Calculated properties

| Formula | Case | Method | Remark | 3D migration barrier [eV] |
|---|---|---|---|---|
| 3C-silicon carbide | Zr_i migration, q = +4 | r²SCAN | In r2SCAN a form with the displaced host atom further from the guest, or the host further rearranged, lies up to 0.5 eV below the lowest compact form; this method missed its lab check | 2.89 |